DFT results

We ran r2SCAN+rVV10 on NpAcRb$_{2}$Se$_{4}$ [P2/m, no. 10] and found that its field gradient Vzz (Ac) is 12.4 ×10²¹ V/m² and its field gradient's asymmetry (Ac) is 0.43.
We ran DFT-r2SCAN on SmRhSn [P-62m] and found that its reflectance (450 nm) is 47 %, its reflectance (550 nm) is 52 %, its reflectance (633 nm) is 49 % and its reflectance (650 nm) is 48 %.
When ZnIn2CrF6 [I4/mmm] is calculated with r2SCAN+U, the electron density of states mass is 0.53 m_e, the effective density of conduction states at 300 K is 9.6e+18 per cm³, the distance to the next conduction band of its spin is 0.77 eV, the distance to the conduction bottom of the other spin is 0.09 eV, the hole mass is 3.1 m_e and the hole density of states mass is 2.3 m_e.
We ran r2SCAN+rVV10 on C$_{8}$H$_{17}$NO$_{2}$ [P2$_{1}$, no. 4] and found that its gap slope with pressure is 49.3 meV/GPa, its calculated gap slope with log volume is -0.78 eV, its calculated least direct gap slope with log volume is -0.80 eV and its hydrostatic bulk modulus is 15.8 GPa.